When MoSn₅Cd₆Cu₁₂Te₁₇Se₆Br in #1 is calculated with HSE, the computed band gap is 0.57 eV. When SnHf₇O₁₆ in #1 is calculated with HSE, the computed band gap is 5.16 eV. We ran HSEsol on Al₃TeS₂ in #8 and found that its computed band gap is 2.18 eV. We ran r²SCAN on CuRbGeS₃ in #15 and found that its computed band gap is 0.38 eV. When PdCd₇Ag₁₆Si₈Se₂₄S₈ in #8 is calculated with r2SCANh, the computed band gap is 0.63 eV. We ran HSE on Y₂O₄ in #12 and found that its computed band gap is 5.74 eV. When Ti₃Sc₂RbN₆ in #11 is calculated with r²SCAN, the computed band gap is 0.00 eV. We ran r²SCAN on TiFeSi2 in Pbam (no spin) and found that its computed band gap is 0.00 eV. When Ga11AlO18 in Cm is calculated with r2SCAN+rVV10, the computed band gap is 3.22 eV. When HfGdKO₄ in #62 is calculated with HSE, the computed band gap is 5.63 eV. We ran GW (G0W0@r2SCAN) on Mg₉(CN₂)₇(OH)₂F₂ in #164 (start: r²SCAN) and found that its computed band gap is 3.21 eV. We ran r²SCAN on RbSbS₃ in #4 and found that its computed band gap is 2.01 eV.